Simulation summary

crystal & symmetry & case & method & remark & substitution energy [eV] \\
\hline
PtNiCuAl3 & R3m & Ge substituting for Ni, 1/4 substitution & r2SCAN+rVV10 & - & -0.8 \\
Cd4ZnTe5 & Cm & As substituting for Te (site 5 of 5), 1 in 15 & DFT (LDA) & doubtful: it includes the strain energy of another functional's geometry & 1.2 \\